Q: What does AM05 give for trigonal LaLuO3 (space group P3m1, no. 156)?
A: The formation energy is -3.44 eV per atom.

Task: estimate the DFT-PBE result for orthorhombic CRuV (space group Pmma, no. 51).
Answer: formation energy -0.06 eV per atom